First-principles data

- Cr on W's site in free-standing monolayer 2H-WTe2: hybrid DFT (HSE06) (remark: such sites, shapes and spins missed their lab check) d$_{min}$(Cr–Te) in charge state -2 2.67 Å, net Bader charge of Cr in the -2 charge state 0.89 e